DFT results

| Compound | Symmetry | Case | Theory | Remark | Result | lab value |
|---|---|---|---|---|---|---|
| iridium boride (IrB₂) | Pmmn, no. 59 | (100) face, t_film = 7.8 Å | HSE06 | - | work function 5.2 eV | - |
| intermetallic MoIr₈ | I4/mmm, no. 139 | (100) face, t_film = 12.2 Å | PBEsol | - | work function 4.9 eV | - |
| Cd₄SnS₃Te₂ | R3m, no. 160 | - | PET-OMat-S (machine-learned potential) | - | formation energy per atom -0.4 eV atom⁻¹ | - |
| intermetallic Ra₂Sn | Fm3̄m, no. 225 | (111) face, t_film = 4.9 Å | PBEsol | - | electronic density of states near the Fermi level (within about 0.2 eV) 0.919 states/eV per atom | - |
| intermetallic Al₃NiPt | P3m1, no. 156 | - | r2SCAN | - | volume per atom 15 Å³/atom | - |
| MgBe2Te3 | Cc | (010) surface, 18.9 Å film | HSE06 | - | E_vac − E_VBM 5.8 eV | - |
| CaF2 | Pnma | neutral N interstitial, 48-atom cell | HSE06 | - | calculated largest energy gap near the Fermi level 3.568 eV; calculated gap between the highest occupied and lowest unoccupied levels 3.081 eV; total magnetic moment per cell 1 μ_B; maximum spin magnetic moment on a single atom 0.505 μ_B | undoped CaF2 (fluorite, Fm-3m): band gap = 12.0 eV |
| barium palladium silicide (BaPdSi) | P2₁3, no. 198 | (001) face, t_film = 6.6 Å | PBEsol | - | work function 3.2 eV | - |
| WMoC | P-3m1 | (10-10) surface, 7.9 Å film | r2SCAN+SOC | - | surface energy 3.1 J m-2 | - |
| intermetallic Co₂NiGa₃ | P4/mmm, no. 123 | (110) face, t_film = 5.9 Å | HISS | - | calculated E_gap 0.0 eV | - |
| Ba₂Sc₂Sb₂P | I4/mmm, no. 139 | - | PBEsol | without LO-TO splitting | highest-frequency Γ mode without LO–TO splitting 446 cm^-1 | - |
| CoPt2 | I41/amd | - | r2SCAN | - | formation energy per atom -0.1 eV atom⁻¹ | - |